Simulation summary

Within TASK, an As vacancy near the Al₂O₃/In-terminated InAs(001) interface (interface 1 (cation-terminated upper (001) face of InAs under Al₂O₃), 2.0 Å into InAs) (remark: one site in one model; one charge is only metastable; includes a wider rearrangement of the stack; the same calculation in HSE06 missed its lab check) is found to have a transition level above valence band of InAs (-2/-3) of 1.14 eV.